First-principles data

Calculations on ZnPd₂LaMg (space group I4̄m2, No. 119) with r2SCAN yield a DOS near E_F (about ±0.2 eV) of 0.467 states/eV per atom.

Calculations on the Al₃PtCo₂(110) surface (space group P4/mmm, No. 123) (t_film = 7.9 Å) with HISS yield a DOS near E_F (about ±0.2 eV) of 0.263 states/eV per atom, a spin polarisation near the Fermi level of 9.70 % and a largest atomic spin magnetic moment of 1.815 μ_B.

With vdW-DF, we obtain for RhIr₂ (space group P3̄m1, No. 164) a DOS near E_F (about ±0.2 eV) of 1.168 states/eV per atom and an average Fermi velocity of 5.576 10⁵ m/s.

Calculations on the Zn₃Ca₂Ge(110) surface (space group Pmc2₁, No. 26) (t_film = 11.4 Å) with PBEsol yield a DOS near E_F (about ±0.2 eV) of 0.470 states/eV per atom.

With HLE17, we obtain for the Bi₂AuPt(112̄0) surface (space group R3̄m, No. 166) (t_film = 4.0 Å) a DOS near E_F (about ±0.2 eV) of 0.443 states/eV per atom.

Calculations on Au2Cu (space group I4/mmm) with r²SCAN+SOC yield a DOS near E_F (about ±0.2 eV) of 0.260 states/eV per atom and an average Fermi velocity of 10.75 10⁵ m/s.

Calculations on a (101̄0)-oriented film of Zr₈Sc (thickness ≈ 7 Å, indexed as {11-20} in the underlying hexagonal cell, Ti substituted for the outermost Zr) with PBEsol yield a DOS near E_F (about ±0.2 eV) of 1.605 states/eV per atom, a spin polarisation near the Fermi level of 13.95 % and a largest atomic spin magnetic moment of 1.119 μ_B.

Calculations on the (010) surface of Fe2CoNi3 (space group Cmmm) (20.9 Å film) with PBEsol yield a DOS near E_F (about ±0.2 eV) of 0.781 states/eV per atom, a spin polarisation near the Fermi level of -60.33 % and a largest atomic spin magnetic moment of 2.981 μ_B.

Calculations on the NiMo₂W₃(110) surface (space group Amm2, No. 38) (t_film = 7.8 Å) with HSE06 yield a DOS near E_F (about ±0.2 eV) of 0.615 states/eV per atom.

With HSE06, we obtain for the AlTa₄Ge(100) surface (space group I422, No. 97) (t_film = 9.4 Å) a DOS near E_F (about ±0.2 eV) of 0.513 states/eV per atom.

With SG4, we obtain for a (110)-oriented film of AgAu₃Sc₂ (~12 Å thick) a DOS near E_F (about ±0.2 eV) of 0.554 states/eV per atom.

With r²SCAN+D3(BJ)-ATM, we obtain for the MoW₉Ta₂(101̄0) surface (space group P3̄m1, No. 164) (t_film = 3.9 Å) a DOS near E_F (about ±0.2 eV) of 0.756 states/eV per atom.

Calculations on the In₄NiSr(110) surface (space group Cmcm, No. 63) (t_film = 8.6 Å) with HSE06 yield a DOS near E_F (about ±0.2 eV) of 0.493 states/eV per atom.

With HSEsol, we obtain for a (100)-oriented film of PdBaGe₃ (ca. 9 Å thick, outermost palladium exchanged for nickel) (remark: doubtful) a DOS near E_F (about ±0.2 eV) of 0.340 states/eV per atom.

With HISS, we obtain for the GaY₂Te(001) surface (space group Cmcm, No. 63) (t_film = 8.2 Å) a DOS near E_F (about ±0.2 eV) of 0.609 states/eV per atom.

Calculations on the Au₂MgCa(112̄0) surface (space group R3̄m, No. 166) (t_film = 7.0 Å) with HSEsol yield a DOS near E_F (about ±0.2 eV) of 0.328 states/eV per atom.

With HSE12, we obtain for the YLaBC₂(100) surface (space group I4mm, No. 107) (t_film = 5.6 Å) a DOS near E_F (about ±0.2 eV) of 0.430 states/eV per atom.

Calculations on the AlAgYCa(110) surface (space group F4̄3m, No. 216) (t_film = 7.7 Å) with r2SCAN yield a DOS near E_F (about ±0.2 eV) of 0.697 states/eV per atom.

Calculations on the (001) surface of CaLa5Au6 (space group Immm) (15.7 Å film) with HSE06 (remark: doubtful) yield a DOS near E_F (about ±0.2 eV) of 0.599 states/eV per atom.

With HSE06, we obtain for the (100) surface of Fe2Pd3Ni (space group C2/m) (15.8 Å film) a DOS near E_F (about ±0.2 eV) of 0.306 states/eV per atom, a spin polarisation near the Fermi level of -34.73 % and a largest atomic spin magnetic moment of 3.613 μ_B.

Calculations on the (10-10) surface of ScNiSn (space group P-62m) (12.3 Å film) with PBEsol yield a DOS near E_F (about ±0.2 eV) of 0.621 states/eV per atom.

With PBEsol, we obtain for the ZrSc₃(110) surface (space group P4/mmm, No. 123) (t_film = 11.3 Å) a DOS near E_F (about ±0.2 eV) of 1.823 states/eV per atom.

With PBEsol, we obtain for the Al₂Co₃W(110) surface (space group P4/mmm, No. 123) (t_film = 3.9 Å) a DOS near E_F (about ±0.2 eV) of 1.060 states/eV per atom, a spin polarisation near the Fermi level of -23.23 % and a largest atomic spin magnetic moment of 1.163 μ_B.

With HISS, we obtain for Au₂Sr₄N (space group I4/mmm, No. 139) a DOS near E_F (about ±0.2 eV) of 0.365 states/eV per atom.

With HSEsol, we obtain for the Ni₃Ti₃GeSi₂(101̄0) surface (space group P6̄2m, No. 189) (t_film = 10.5 Å) a DOS near E_F (about ±0.2 eV) of 0.341 states/eV per atom.

Calculations on the TiZr₃N₄(100) surface (space group I4/mmm, No. 139) (t_film = 11.2 Å) with vdW-DF2 yield a DOS near E_F (about ±0.2 eV) of 0.435 states/eV per atom.

Calculations on the V₄SbSe₈(001) surface (space group F4̄3m, No. 216) (t_film = 10.2 Å) with PBEsol yield a DOS near E_F (about ±0.2 eV) of 0.548 states/eV per atom, a spin polarisation near the Fermi level of -27.76 % and a largest atomic spin magnetic moment of 1.008 μ_B.

Calculations on the HgCd₂O₃(101̄0) surface (space group R3̄m, No. 166) (t_film = 3.9 Å) with HLE17 (remark: doubtful: the run may have ended in a false, metastable or unconverged electronic or spin state) yield a DOS near E_F (about ±0.2 eV) of 0.367 states/eV per atom.

Calculations on the In₃Hf₂Mg(100) surface (space group Cmmm, No. 65) (t_film = 4.2 Å) with PBEsol yield a DOS near E_F (about ±0.2 eV) of 1.015 states/eV per atom.

Calculations on the ULi₂N₂(112̄0) surface (space group P3̄m1, No. 164) (t_film = 8.6 Å) with LDA+SOC yield a DOS near E_F (about ±0.2 eV) of 1.137 states/eV per atom, a largest atomic spin magnetic moment of 1.170 μ_B and a largest absolute orbital contribution to an atom's magnetic moment of 1.376 μ_B.

Calculations on the Ta₂Si(100) surface (space group Pnma, No. 62) (t_film = 10.1 Å) with PBEsol yield a DOS near E_F (about ±0.2 eV) of 0.683 states/eV per atom.

With r²SCAN+SOC, we obtain for the (101) surface of TaNb4Si3 (space group I4/mcm) (9.0 Å film) a DOS near E_F (about ±0.2 eV) of 0.559 states/eV per atom.